At the r2SCAN level, a disordered solid solution of VPt2.25Al0.75 [I4/mmm] shows a mean nearest neighbour distances (V–Al) of 2.82 Å, a mean nearest neighbour distances (V–Pt) of 2.74 Å, a mean nearest neighbour distances (Al–Al) of 2.86 Å, a mean nearest neighbour distances (Al–Pt) of 2.66 Å and a mean nearest neighbour distances (Pt–Pt) of 2.81 Å.